DFT results

## layered hexagonal (held flat) AlN with Zn on 8.33% of the cation sites and Ti on 8.33% of the cation sites, clamped to the wurtzite phase's (0001) plane at -3% biaxial strain, one quasi-random Al40Zn4Ti4N48 cell
DFT (r2SCAN) results
remark: not checked against measurements
relative energy with respect to the wurtzite film: 597.6 meV per formula unit

## layered hexagonal Al₀.₇₅Sc₀.₂₅N (held flat) where O fills 6.25% of the anion sites and compensating vacancies fill 2.08% of the cation sites, wz (0001) in-plane lattice, ε∥ = -1%, 1 SQS, Al₃₅Sc₁₂N₄₅O₃
HSE06 on r2SCAN+rVV10 geometries results
remark: not checked against measurements
relative energy with respect to the wurtzite film: 351.8 meV per formula unit

## AlN in the flat-layer P6_3/mmc-type hexagonal structure (planarity imposed), with Ca on 16.7% and Hf on 16.7% of cation sites, wz (0001) in-plane lattice, ε∥ = -2%, 1 SQS, Al₃₂Ca₈Hf₈N₄₈
DFT-PBEsol results
remark: not checked against measurements
relative energy with respect to the wurtzite film: 396.0 meV per formula unit

## layered hexagonal (held flat) AlN with Mg on 16.7% of the cation sites and Ti on 16.7% of the cation sites, clamped to the wurtzite phase's (0001) plane at -1% biaxial strain, one quasi-random Al32Mg8Ti8N48 cell
DFT (r2SCAN) results
remark: not checked against measurements
relative energy with respect to the wurtzite film: 335.0 meV per formula unit

## In-substituted GaN in the layered hexagonal phase, kept flat, with In at 8.33% cation-site occupancy, wz (0001) in-plane lattice, ε∥ = -2%, 1 SQS, Ga₄₄In₄N₄₈
DFT-PBEsol results
remark: not checked against measurements
relative energy with respect to the wurtzite film: 629.1 meV per formula unit

## AlN in the flat-layer P6_3/mmc-type hexagonal structure (planarity imposed), with Mg on 8.33% and Hf on 8.33% of cation sites, wz (0001) in-plane lattice, ε∥ = -1%, 1 SQS, Al₄₀Mg₄Hf₄N₄₈
DFT-PBEsol results
remark: not checked against measurements
relative energy with respect to the wurtzite film: 361.1 meV per formula unit